gamma-Ge3N4 (Fd-3m) | DFT (r2SCAN) | computed Kane energy parameter of the lowest vertical band-to-band transition: 0.00 eV
Ti$_2$CO$_2$ (P$\bar{3}$m1) | r2SCAN+rVV10 | volume per atom: 10.8 A^3/atom
Ti$_3$Mo$_2$Ga$_3$H (P6$_3$/mcm) | DFT (PBE) | computed VBM–CBM gap: 0.00 eV
Sn2(BO3)F (P321) | r2SCAN+rVV10 | net magnetic moment μ: 0.00 μB/atom
Hg$_2$SnS$_4$ (I$\bar{4}$) | DFT (r2SCAN) | static ε$_r$: 15.6
ScTiNi$_2$Si$_2$ (P2$_1$/m) | DFT (r2SCAN) | formation energy per atom: -0.85 eV/atom
BaPtAs (P$\bar{6}$m2) | isotropic Eliashberg theory in PBEsol | isotropic Migdal–Eliashberg critical temperature: 5.3 K
LuBr$_2$ (P$\bar{3}$m1) | r2SCAN+rVV10, for the best-conducting or the mean polarisation | photon energy at which the imaginary part of the interband dielectric function reaches 1 (highest-conductivity polarization or polarization average): 0.83 eV | lowest plasmon resonance energy (max-conductivity or avg. polarization): 2.33 eV